First-principles data

Within HSE12, Li$_5$PTe (P4/mmm, #123) (using the Li$_5$PSe cell parameters) is found to have an electron effective mass of 0.41 electron masses.
Within DFT-PBEsol, inverse spinel Mg2TiO4 (Imma) (+3% biaxial strain in the (001) plane) is found to have an electron effective mass of 1.63 electron masses.
Within BLYP, MgCd$_3$Zn$_6$S$_{10}$ (Pm, #6) is found to have an electron effective mass of 0.17 electron masses.
C2N2O (Pbca) was studied in N12, where its electron effective mass equals 0.93 electron masses.
Within DFT (r2SCAN), VS$_2$H (R3m, #160) (+3% [1-100] uniaxial strain, lateral dimensions fixed) (remark: doubtful) is found to have an electron effective mass of 1.57 electron masses.
In$_3$Y$_4$BN$_8$ (P3m1, #156) (under an applied pressure of 5 GPa) was studied in hybrid DFT (HSE06), where its electron effective mass equals 0.17 electron masses.
Within N12, tetragonal strontium stannate (I4/mcm, #140) is found to have an electron effective mass of 0.31 electron masses.
CaNiBr6 (R-3) was studied in DFT (LDA) (remark: doubtful: the gap is so narrow that the bands may be inverted), where its electron effective mass equals 1.98 electron masses.
Within r2SCAN+D3(BJ), C20H13Br2As (P-1) is found to have an electron effective mass of 2.80 electron masses.
GaIn$_3$AlN$_5$ (Imm2, #44) was studied in hybrid DFT (HSE06), where its electron effective mass equals 0.14 electron masses.
Se$_2$S (P1, #1) was studied in r2SCAN+D3(BJ), where its electron effective mass equals 0.40 electron masses.
C$_{10}$Br$_8$N$_2$ (P2$_1$/c, #14) was studied in rVV10, where its electron effective mass equals 2.02 electron masses.